Simulation summary

At the HSE06-D3(BJ)//r2SCAN+rVV10 level, the etch step (*O)2Si(OH)2 + HF(g) + H2O(g) → (*O)2SiF(OH) + H2O(g) + H2O(g) (HF replacing OH, with H2O as the proton's relay) on amorphous SiO2 (4.1 OH/nm²) (initial d(Si–O) = 1.60, 1.63, 1.64, 1.64 Å at one Si site, 1.45 nm² supercell) (remark: not checked against measurements; one patch of a glass that a learned potential made; one site of one small amorphous model; the surface is metastable, as it has a lower form) shows a co-adsorption energy of both molecules before reaction (negative if bound) of -1.36 eV, an E_rxn, isolated reactants to isolated products of -0.12 eV, a reaction energy from the separated reactants to the separated products, at the best site found of -0.27 eV, a reaction energy with products still adsorbed, relative to the separated reactants of -0.94 eV and a ΔE_des for both gaseous products of 0.82 eV.